Q: What does transition-state theory on r2SCAN+rVV10 give for MoCl5 adsorbed on a full inhibitor layer of benzotriazole (bound by benzotriazole + OH* → C6H4N3* + H2O; 2.1 per nm²) on amorphous SiO2 with 4.1 OH per nm² (1.45 nm² cell) (remark: not checked against measurements; one patch of a glass that a learned potential made; the slab has a lower form; with estimated vibrations)?
A: The activation energy of non-dissociative desorption at 400 °C (Arrhenius) is 0.98 eV, the log10 of the pre-exponential factor for molecular desorption in s⁻¹ at 400 °C is 17.8, the log10 of the rate constant for non-dissociative desorption in s⁻¹ at 250 °C is 8.3, the log10 of the rate constant for non-dissociative desorption in s⁻¹ at 400 °C is 10.5 and the log10 of the rate constant for non-dissociative desorption in s⁻¹ at 550 °C is 11.8.